First-principles data

Within DFT (PBEsol), diffusion of the pair of substitutional B and a vacancy on Si sites along the coincidence interface of Si-terminated NiSi2(111) with Ti-terminated TiN(111) (7:12 lattice match, 10.9° rotation, strains of -2.8% and -2.8% in TiN) (remark: the same calculation in r2SCAN missed its lab check; an idealized interface) is found to have an E_seg relative to the same defect in bulk NiSi2 (negative = bound) of -0.76 eV.